crystal	case	functional	remark	result
N2O(ads) → N2(ads) + O(ads) on Me-amd-precovered (2.5 nm⁻²) Rh(111)	1.57 nm² cell, Me-amd: N,N'-dimethylacetamidinate	optB88-vdW//rev-vdW-DF2	not checked against measurements	reaction energy (each species adsorbed separately) -2.39 eV
hydroxylated beta-Ga2O3 (010) surface with 5.8 terminal and 5.8 bridging OH groups per square nanometre	reaction O-H* + Hf(NMe2)4 → O-Hf(NMe2)3* + HNMe2 (first ligand exchange), 1.37 nm² cell	HSE06-D3(BJ)//r2SCAN+rVV10	not checked against measurements; a surface atom is also pulled from its site; other bonds change too	reaction energy (from the separated reactants to the separated products) -1.65 eV; desorption energy of the gaseous product 0.86 eV
reaction Al(N(CH3)2)Cl* → Al(N(CH3)2)* + Cl* on Al/Cu-terminated θ-CuAl2(101)	-	rev-vdW-DF2	this method puts whole depositions too far uphill	reaction energy (each species adsorbed separately) 0.24 eV
the reaction AlH(CH3)2* → AlH(CH3)* + CH3* on Al/Rh-terminated RhAl(110) precovered with 5.9 Cl per nm²	1.01 nm² cell	r2SCAN+rVV10//rev-vdW-DF2	this method puts whole depositions too far uphill; a bond is so stretched that an adsorbate may be little more than its pieces; the layer rearranges into a higher form than its reference, and a lower one may exist; it may split as it lands	reaction energy (each species adsorbed separately) -0.01 eV